DD-RSH-CAM run on zinc-blende BP in F-43m, Ru on B's site finished: nearest-neighbor Ru-P distance (charge state +1) = 2.16 Å, Ru displacement from the ideal lattice site, charge state +1 = 0.08 Å, nearest-neighbor Ru-P distance (charge state 0) = 2.16 Å, Ru displacement from the ideal lattice site, charge state 0 = 0.12 Å, nearest-neighbor Ru-P distance (charge state -1) = 2.12 Å, Ru displacement from the ideal lattice site, charge state -1 = 0.33 Å